[DFT-PBEsol] KBaHgSb (F-43m), (110) surface, 11.6 Å film: calculated Eg (direct) = 0.910 eV
[PET-OMat-S (machine-learned potential)] Ru5SnTi4 (P4/mmm, #123): min. optical phonon freq. at Γ (imag. as negative) = 65.46 cm-1
[DFT (r2SCAN)] CsF6Rb2Sc (Fm-3m, #225) (remark: doubtful: the cell and its end members may not have kept one structure): energy of mixing ΔE_mix (reference states: Cs3ScF6 and Rb3ScF6, both in space group Fm-3m) = 52.89 meV per atom
[r2SCAN+SOC] La2Zn2Al3 (P21/m): DOS near EF (about ±0.4 eV) = 0.504 states/eV per atom
[r2SCAN+SOC] AsRhZr (P31m, #157), neutral interstitial H atom, periodic cell with 27 atoms: DOS near EF (about ±0.4 eV) = 0.453 states/eV per atom
[rVV10] AgNCO (P21/m), Li substituting for Ag, 12.5% Li: calculated largest spacing between adjacent energy levels near the Fermi level = 2.839 eV, calculated electronic gap between occupied and empty levels = 2.839 eV
[DFT (r2SCAN)] Ga6LaRh (P4/mmm, #123), neutral interstitial Ar atom, 32-atom cell, μi = μi(pure element): energy of formation = 6.0 eV
[DFT (r2SCAN)] Nb4CrN5 (I4/m), (100) surface, 3.4 Å film: electron work function = 2.9 eV
[vdW-DF3-opt2] N4Nb2TaV (P-6m2, #187): DOS near EF (about ±0.4 eV) = 0.178 states/eV per atom
[DFT-PBEsol] Co4RhTa (F-43m, #216), Hf-for-Ta substitution, 1 of 4 replaced: DOS near EF (about ±0.4 eV) = 1.326 states/eV per atom, DOS spin polarization near EF = -54.18 %, total spin magnetic moment of the cell = 22.71 μB, maximum local spin moment = 1.410 μB
[r2SCAN+rVV10] Fe3NbO14Si2Sr3 (P321, #150), B-for-Si substitution, 1 of 6 replaced (remark: not the ground state): total spin magnetic moment of the cell = 44 μB, maximum local spin moment = 3.866 μB
[DFT (r2SCAN)] MgTaRuIr (F-43m), (110) surface, 15.4 Å film: calculated bandgap = 0.0 eV
[DFT (r2SCAN)] BGeMn6Si (P-6, #174): magnetic moment per atom = 2.0 μB/atom
[SevenNet-0+D3(BJ) (machine-learned potential)] Ba4N2FBr (C2/m): average volume per atom = 26 A^3/atom
[HISS] GePtZr2(0 1 0) (P21/m, #11), film thickness 7.8 Å: DOS near EF (about ±0.2 eV) = 0.461 states/eV per atom
[DFT-PBEsol] Fe3Mn(0001) (P63/mmc, #194), film thickness 7.8 Å (remark: doubtful): electron work function = 5.2 eV
[DFT (r2SCAN)] Mo2Nb2Si10Ta (Fmmm, #69), neutral Nb vacancy, 45-atom cell, μi = μi(pure element): energy of formation = 4.6 eV
[DFT-PBEsol] Au2GeSb(0 0 1) (Pmmn, #59), film thickness 14.8 Å: calculated bandgap = 0.0 eV
[DFT (LDA)] Ge3Ti4V(1 0 1) (I4/mcm, #140), film thickness 4.4 Å: electron work function = 4.0 eV
[HSEsol] AcBrFI (R3m, #160), 2D form, 3-layer stack (remark: doubtful): ionisation energy = 7.1 eV
[DFT-PBEsol] infinite-layer CuO2Sr: DOS near EF (about ±0.4 eV) = 0.218 states/eV per atom, Voigt–Reuss–Hill shear modulus = 71.18 GPa, Hill-averaged Young's modulus = 179.0 GPa, second-order elastic constant C11 = 270.3 GPa, second-order elastic constant C12 = 126.7 GPa, second-order elastic constant C13 = 47.96 GPa
[hybrid DFT (HSE06)] F6FeMgSn (C2, #5), neutral interstitial O atom, 27-atom cell, μi = μi(pure element) (remark: doubtful: it includes the strain energy of another functional's geometry): energy of formation = -0.2 eV
[PBEsol+DMFT] L12 Fe3Ge: largest long-lived d-shell local moment in the paramagnetic state = 1.745 μB, largest instantaneous d-electron local moment = 2.308 μB
[DFT-PBEsol] Bi2La3Se (P-3m1, #164): calculated bandgap = 0.0 eV